First-principles data

rigid-ion Morse (force field) run on Sr2SiO4 (space group Fddd), (001)-oriented surface, film thickness 6.4 Å finished: surface formation energy = 0.82 J/m^2
MACE-MPA-0 (machine-learned potential) run on CoNiSi (space group Pnma), (001)-oriented surface, film thickness 3.5 Å finished: surface formation energy = 2.19 J/m^2
MACE-MPA-0 (machine-learned potential) run on Tl5Br4I (space group C2/m), (100)-oriented surface, film thickness 20.3 Å finished: surface formation energy = 0.16 J/m^2
r2SCAN+D3(BJ)-ATM run on Ti5AlSn2 (space group I4/mcm), (101)-oriented surface, film thickness 11.5 Å finished: surface formation energy = 2.00 J/m^2